{"formula": "GaMnNi", "sg": "#194", "case": "Cr atom occupying a Mn lattice site (Cr_Mn), 1 in 12", "xc": "GGA-PBEsol", "substitution energy [eV]": 0.53}
{"formula": "CNNbTa", "sg": "#25", "case": "neutral interstitial O (O_i), 32-atom cell, from the pure elements", "xc": "r²SCAN+D3(BJ)", "remark": "doubtful: it includes the strain energy of another functional's geometry", "formation energy [eV]": -0.54}
{"formula": "ordered In0.5Al0.5N", "sg": "#156", "case": "(11-20) facet, 9.9 Å film", "xc": "PBE+rVV10L", "ionization energy [eV]": 5.34}
{"formula": "thortveitite (scandium pyrosilicate)", "sg": "#12", "xc": "r²SCAN", "remark": "doubtful: it includes the strain energy of another functional's geometry", "formation energy [eV/atom]": -3.48}